Calculated properties

r²SCAN predicts that yttrium on the zirconium site in monoclinic ZrO$_{2}$ in P2$_{1}$/c, monoclinic (ground-state structure at each charge state q) (remark: not checked against measurements) has a relaxation volume ΔV$_{rel}$ of the -1 charge state, Fermi energy at the valence band edge of 7.1 Å^3, a V$_{rel}$ (q = -1, E$_{F}$ = CBM) of 7.0 Å^3, a dΔE_f/dε for (001) in-plane biaxial strain (positive in tension), q = -1, ε$_{F}$ = 0 at the VBM of -140 meV/% and a dE_f/dε (uniaxial stress ∥ [100], tensile ε > 0, q = -1, E$_{F}$ = E$_{VBM}$) of -71 meV/%.

GGA-PBEsol predicts that a substitutional ruthenium dopant in bcc Mo (remark: this method missed its lab check) has a defect relaxation volume of -1.8 Å^3, a slope of the defect formation energy versus biaxial strain in the (110) plane (tensile positive) of 35 meV/% and a strain coefficient of the formation energy for uniaxial stress along [100], tension positive of 16 meV/%.

r²SCAN predicts that off-center O on Ni's site in Ni3Si in Pm-3m has an Ω$_{rel}$ (supercell size: 216 sites) of 3.6 Å^3, a distance from the point-defect atom to the closest silicon atom of 1.68 Å, an off-centre displacement of the O defect atom from its site of 1.07 Å and a net atomic charge of the O defect atom from Bader analysis of -1.34 e.

r²SCAN gives an aluminum interstitial in Al$_{2}$Lu in Fd$\bar{3}$m, cubic (interstitial void site, not a split interstitial, lowest-energy configuration found) an Ω$_{rel}$ (supercell size: 96 sites) of 26.1 Å^3.